Simulation summary

HSE06 run on V_O with 2 Al on 2 neighbouring Hf sites near the m-HfO2(001)/a-SiO2 interface, 0.2 Å into the monoclinic HfO2 from interface 1 (remark: one site in one model; a nearby site is lower; a lower state of another sort isn't counted; this method missed its lab check) finished: (+1/0) charge transition level above the VBM of monoclinic HfO2 = 1.08 eV, (0/-1) charge transition level above the VBM of monoclinic HfO2 = 4.14 eV